DFT results

## ZnAl2 (P-3m1)
DFT-r2SCAN results
fraction of the positive contribution to thermal expansion canceled by modes with negative Grüneisen parameters at 300 K (r2SCAN): 0.00 %
r2SCAN full-QHA average linear CTE at 300 K: 22.6 10⁻⁶/K

## tetragonal YCo₉Si₄ (I4/mcm)
DFT-r2SCAN results
E_f: -0.40 eV/atom

## NbW3 (Fm-3m), start: PBEsol
G0W0 from PBEsol results
G0W0/PBEsol hot-electron lifetime at 2 eV: 21.6 fs
inelastic mean free path λ for electrons at 2 eV from one-shot GW with a PBEsol starting point: 15.3 nm
hole lifetime at 2 eV (G0W0 on PBEsol): 10.9 fs
PBEsol+G₀W₀ inelastic mean free path (IMFP) of 2 eV holes: 4.8 nm
inelastic mean free path λ for electrons at 5 eV from one-shot GW with a PBEsol starting point: 1.9 nm

## monoclinic Ba₂Cu₂ThS₅ (C2/m)
Boltzmann equation in the hybrid HSE06 results
proportion of lattice thermal conductivity due to interband phonon tunnelling at 300 K (Boltzmann transport, HSE06): 9.62 %
ratio of maximum to minimum directional lattice thermal conductivity at 300 K from the Boltzmann transport equation with HSE06: 1.68
lowest directional lattice thermal conductivity at 300 K from the Boltzmann transport equation with HSE06: 1.21 W/mK
phonon ⟨Γ/ω⟩ at 300 K (HSE06, BTE): 4.36 %
direction-averaged lattice thermal conductivity κ_lat at 300 K from the HSE06 phonon BTE: 1.53 W/mK
average lattice thermal conductivity at 300 K for a grain size of 50 nm (HSE06): 1.1 W/mK

## RbPbIO6 (P312)
DFT-HSE06 results
calculated E_g: 3.19 eV

## monoclinic Ta₆SiC₃ (P2₁/m)
DFT-r2SCAN results
imaginary part of the interband dielectric function averaged over 800–2500 nm: 44.7
volume-normalized absorption cross-section of a small spherical particle in water, averaged over λ = 700–1350 nm: 4.7 μm² per μm³
volume-normalized absorption cross-section of a small spherical particle in water, averaged over λ = 400–700 nm: 13.3 μm² per μm³

## rhombohedral DyCo₁₂B₆ (R3̄m)
Meep, on r²SCAN results
WGP extinction ratio at 193 nm: 22.5 dB
WGP transmission T (λ = 193 nm): 30 %

## orthorhombic SiTe (Cmc2₁)
DFT-r2SCAN results
λ (r2SCAN, electron doping of 0.05 e/atom): 2.06
ω_log (r2SCAN, electron doping of 0.05 e/atom): 4.2 meV
r2SCAN-based critical temperature for superconductivity in anisotropic theory under n-type doping of 0.05 electrons per atom: 8.6 K
r2SCAN superconducting T_c for n-type doping of 0.05 electrons/atom: 8.4 K